DFT results

| Formula | Symmetry | Functional | Remark | E_f [eV/atom] |
|---|---|---|---|---|
| OsNBr | P-6m2 | DFT-LDA | - | 0.65 |
| TaWSe4 | P-3m1 | r²SCAN+D3(BJ) | - | -0.75 |
| Sc2GaN3 | P-3m1, No. 164 | DFT (PBE) | doubtful: it includes the strain energy of another functional's geometry | -1.25 |
| ZnSnPSb | I212121, No. 24 | DFT (PBEsol) | - | -0.06 |
| ordered PbZnS1.75Se0.25 | Cm, No. 8 | DFT (PBEsol) | - | -0.59 |
| TiGeO4 | F-43m, No. 216 | SevenNet-l3i5+D3(BJ) (machine-learned potential) | - | -2.25 |
| NdLaCrGa6 | F-43m | r2SCAN meta-GGA | doubtful: it includes the strain energy of another functional's geometry | -0.56 |
| RbAgF3 | I4/mcm, No. 140 | DFT (PBE) | - | -1.88 |